Calculated properties

zinc-blende GaAs in F-43m, vacancy of Ga, net spin 2 μB at charge -1 and 1 μB at charge -2 by DD-r2SCAN + one-dimensional multiphonon theory with HSE06 coupling (remark: from an extrapolated curve; other routes probably dominate; such values missed their lab check badly, and real capture can be far faster) -> direct multiphonon capture cross-section at 300 K (hole capture at charge -2) 6.2e-18 cm²